Q: What does r2SCAN+rVV10 give for a neutral vacancy on the palladium sublattice (V_Pd) in Sc4CoPd2Zn in No. 166 (supercell size: 32 atoms)?
A: The N(E) within ~0.4 eV of EF is 0.603 states/eV per atom.

Task: estimate the r2SCAN result for Ni5CuGe2 in No. 55.
Answer: cell length a 5.003 Å, cell parameter along the b axis 9.994 Å and c 3.584 Å

Q: What does HSE06 give for the WRhPt(110) surface in No. 44 (slab thickness = 8.9 Å) (remark: doubtful: it includes the strain energy of another functional's geometry)?
A: The surface formation energy is 2.57 J/m².

Task: estimate the PBEsol+DMFT result for the MgCoAs(110) surface in No. 62 (slab thickness = 6.7 Å).
Answer: max. long-lived d moment (PM state) 0.871 μB, largest unscreened (instantaneous) d-shell local moment 1.474 μB and quasiparticle mass enhancement 1.970